compound	system	method	remark	result
polar o-phase (Pca21) HfO₂ (100) film with 6 layers of metal ions and vacuum on both sides	c as the polar axis, 1 surface oxygen exchanged one-for-one for NH on each side per 25 Å² cell	PBEsol on r2SCAN+rVV10 geometries	not checked against measurements	γ_surf (mean of both faces, relative to the crystal and free NH3 and H2O at 0 K) 2.24 J/m2; energy above the monoclinic bulk (space group P21/c), with NH₃ and H₂O referenced to the free molecules at 0 K 649.3 meV per cation; ΔE_bulk of the parent phase relative to the m-phase (P21/c) 60.0 meV per cation; formation energy per NH replacing one O of the pristine slab, using NH₃ and producing H₂O (negative if favorable) 0.961 eV
polar o-phase (Pca21) ZrO₂ (001) film with 4 layers of metal ions and vacuum on both sides	polar axis [001], adsorbed species: OH⁻ (positive face) and H⁺ (negative face), 1 each per 27 Å²	PBEsol on r2SCAN+rVV10 geometries	not checked against measurements	γ_surf (mean of both faces, relative to the crystal and free H2O at 0 K) 1.14 J/m2; ΔE vs. bulk m-phase (P21/c) and free H₂O at 0 K 526.1 meV per cation; ΔE_bulk of the parent phase relative to the m-phase (P21/c) 52.3 meV per cation
slab model of the monoclinic Hf₀.₅Zr₀.₅O₂ (011) surface (P21/c, free-standing, 8 cation layers)	interleaved Hf and Zr planes, both faces modified with 3 NH-for-O replacement(s) each per 38 Å² cell	r2SCAN+rVV10	not checked against measurements	γ_surf (mean of both faces, relative to the crystal and free NH3 and H2O at 0 K) 3.11 J/m2; energy above the monoclinic bulk (space group P21/c), with NH₃ and H₂O referenced to the free molecules at 0 K 912.5 meV per cation; formation energy per NH replacing one O of the pristine slab, using NH₃ and producing H₂O (negative if favorable) 0.956 eV